Task: estimate the scalar-relativistic r2SCAN result for a single gas-phase pair of neutral Sc and I atoms (most stable electronic state found within the spin-unrestricted approach).
Answer: expectation value of the S² operator with the atoms 2 Å apart 0.00, expectation value of the S² operator with the atoms 2.2 Å apart 2.01 and expectation value of the S² operator with the atoms 2.4 Å apart 2.01

Task: estimate the scalar-relativistic r2SCAN result for a single gas-phase pair of neutral N and S atoms (most stable electronic state found within the spin-unrestricted approach).
Answer: expectation value of the S² operator with the atoms 0.35 Å apart 0.76, expectation value of the S² operator with the atoms 0.4 Å apart 0.76, expectation value of the S² operator with the atoms 0.45 Å apart 0.76, expectation value of the S² operator with the atoms 0.5 Å apart 0.76, expectation value of the S² operator with the atoms 0.6 Å apart 0.76 and expectation value of the S² operator with the atoms 0.7 Å apart 3.75

Q: What does scalar-relativistic r2SCAN give for a single gas-phase pair of neutral Sb and Te atoms (most stable electronic state found within the spin-unrestricted approach)?
A: The expectation value of the S² operator with the atoms 0.8 Å apart is 3.80, the expectation value of the S² operator with the atoms 0.9 Å apart is 0.79, the expectation value of the S² operator with the atoms 1 Å apart is 0.77, the expectation value of the S² operator with the atoms 1.1 Å apart is 0.76, the expectation value of the S² operator with the atoms 1.2 Å apart is 0.76 and the expectation value of the S² operator with the atoms 1.3 Å apart is 0.76.

Task: estimate the scalar-relativistic r2SCAN result for a single gas-phase pair of neutral Al and Si atoms (most stable electronic state found within the spin-unrestricted approach).
Answer: expectation value of the S² operator with the atoms 0.125 Å apart 3.75, expectation value of the S² operator with the atoms 0.15 Å apart 0.75, expectation value of the S² operator with the atoms 0.2 Å apart 0.75, expectation value of the S² operator with the atoms 0.25 Å apart 0.75, expectation value of the S² operator with the atoms 0.3 Å apart 0.75 and expectation value of the S² operator with the atoms 0.35 Å apart 1.35

Q: What does scalar-relativistic r2SCAN give for a single gas-phase pair of neutral Si and Os atoms (most stable electronic state found within the spin-unrestricted approach)?
A: The expectation value of the S² operator with the atoms 2 Å apart is 2.07.

Q: What does scalar-relativistic r2SCAN give for an isolated pair of neutral Ca and Y atoms (lowest electronic state found, spin-unrestricted)?
A: The expectation value of the S² operator with the atoms 0.25 Å apart is 3.77, the expectation value of the S² operator with the atoms 0.3 Å apart is 3.95, the expectation value of the S² operator with the atoms 0.35 Å apart is 3.75, the expectation value of the S² operator with the atoms 0.4 Å apart is 0.78, the expectation value of the S² operator with the atoms 0.45 Å apart is 0.78 and the expectation value of the S² operator with the atoms 0.5 Å apart is 0.78.

Task: estimate the scalar-relativistic r2SCAN result for an isolated pair of neutral B and S atoms (lowest electronic state found, spin-unrestricted).
Answer: expectation value of the S² operator with the atoms 1.3 Å apart 0.76 and expectation value of the S² operator with the atoms 1.4 Å apart 0.77

Q: What does scalar-relativistic r2SCAN give for a single gas-phase pair of neutral Cl and Kr atoms (most stable electronic state found within the spin-unrestricted approach)?
A: The expectation value of the S² operator with the atoms 1.8 Å apart is 0.75, the expectation value of the S² operator with the atoms 2 Å apart is 0.75, the expectation value of the S² operator with the atoms 2.2 Å apart is 0.75, the expectation value of the S² operator with the atoms 2.4 Å apart is 0.75, the expectation value of the S² operator with the atoms 2.6 Å apart is 0.75 and the expectation value of the S² operator with the atoms 2.8 Å apart is 0.76.

Q: What does scalar-relativistic r2SCAN give for a single gas-phase pair of neutral Br and Sr atoms (most stable electronic state found within the spin-unrestricted approach)?
A: The expectation value of the S² operator with the atoms 0.7 Å apart is 0.75, the expectation value of the S² operator with the atoms 0.8 Å apart is 0.75, the expectation value of the S² operator with the atoms 0.9 Å apart is 0.75, the expectation value of the S² operator with the atoms 1 Å apart is 3.75, the expectation value of the S² operator with the atoms 1.1 Å apart is 3.75 and the expectation value of the S² operator with the atoms 1.2 Å apart is 3.75.

Task: estimate the scalar-relativistic r2SCAN result for a single gas-phase pair of neutral Mn and Bi atoms (most stable electronic state found within the spin-unrestricted approach).
Answer: expectation value of the S² operator with the atoms 0.8 Å apart 2.02, expectation value of the S² operator with the atoms 0.9 Å apart 2.01, expectation value of the S² operator with the atoms 1 Å apart 2.00, expectation value of the S² operator with the atoms 1.1 Å apart 2.01, expectation value of the S² operator with the atoms 1.2 Å apart 6.02 and expectation value of the S² operator with the atoms 1.3 Å apart 6.02

Task: estimate the scalar-relativistic r2SCAN result for a single gas-phase pair of neutral Sr and Pb atoms (most stable electronic state found within the spin-unrestricted approach).
Answer: expectation value of the S² operator with the atoms 0.35 Å apart 2.01, expectation value of the S² operator with the atoms 0.4 Å apart 6.01, expectation value of the S² operator with the atoms 0.45 Å apart 12.01, expectation value of the S² operator with the atoms 0.5 Å apart 6.99, expectation value of the S² operator with the atoms 0.6 Å apart 6.01 and expectation value of the S² operator with the atoms 0.7 Å apart 0.00

Q: What does scalar-relativistic r2SCAN give for a single gas-phase pair of neutral Be and Bi atoms (most stable electronic state found within the spin-unrestricted approach)?
A: The expectation value of the S² operator with the atoms 0.15 Å apart is 0.75, the expectation value of the S² operator with the atoms 0.2 Å apart is 0.75, the expectation value of the S² operator with the atoms 0.25 Å apart is 0.75, the expectation value of the S² operator with the atoms 0.3 Å apart is 0.75, the expectation value of the S² operator with the atoms 0.35 Å apart is 0.75 and the expectation value of the S² operator with the atoms 0.4 Å apart is 0.75.